{"compound": "fluorinated β-Ga2O3 (010) surface with an F coverage of 11.6 nm⁻²", "system": "ligand transfer F* + NbCl5 → Cl* + NbFCl4, which hands Cl to a top Ga atom (originally bonded to 3 F and 2 O), 1.37 nm² supercell", "method": "RPBE//r2SCAN+rVV10", "remark": "not checked against measurements; the surface is metastable, as it has a lower form", "energy of the most strongly bound state found (relative to the separated reactants) [eV]": -0.77}
{"compound": "(01-12) face of α-AlF3 after addition of one AlF3 formula unit", "system": "ligand transfer F* + AlCl3 → Cl* + AlFCl2, which hands Cl to the added Al atom (originally bonded to 5 F), 1.92 nm² supercell", "method": "HSE06-D3(BJ)//r2SCAN+rVV10", "remark": "not checked against measurements", "energy of the most strongly bound state found (relative to the separated reactants) [eV]": -2.68, "reaction energy (from the most strongly bound state found to the separated products) [eV]": 2.75}
{"compound": "fivefold site of GaF3(01-12)", "system": "ligand transfer F* + BBr3 → Br* + BFBr2, which hands Br to a top Ga atom (originally bonded to 5 F), 2.01 nm² supercell", "method": "rev-vdW-DF2//r2SCAN+rVV10", "remark": "not checked against measurements", "energy of the most strongly bound state found (relative to the separated reactants) [eV]": -2.08, "reaction energy (from the most strongly bound state found to the separated products) [eV]": 1.08}
{"compound": "β-ZrF4(100) + 1 ZrF4 unit", "system": "ligand transfer F* + BCl3 → Cl* + BFCl2, which hands Cl to the added Zr atom (originally bonded to 6 F), 1.54 nm² supercell", "method": "RPBE//r2SCAN+rVV10", "remark": "not checked against measurements", "energy of the most strongly bound state found (relative to the separated reactants) [eV]": 0.15, "reaction energy (from the most strongly bound state found to the separated products) [eV]": -0.32}